DFT results

With HSE, we obtain for a neutral Ta vacancy (site 2 of 7) in Ta13W3 (space group Amm2) (32-atom cell, Ta-rich) (remark: doubtful: it includes the strain energy of another functional's geometry) a ΔE_f of 3.4 eV. Calculations on Ca incorporated on the Rb sublattice (CaRb) (site 2 of 2) in Rb₄KH₅ (space group R3̄m) (sublattice concentration 1/12) with HSE yield a calculated max. energy gap near E_F of 3.769 eV and a calculated highest occupied to lowest unoccupied eigenvalue gap of 0.000 eV. With GGA-PBEsol, we obtain for Ti3Ir (space group Immm) a formation energy of -0.6 eV per atom. With r²SCAN, we obtain for the (11-20) surface of Li2S (space group P63/mmc) (9.7 Å film) an electron affinity χ of 1.5 eV.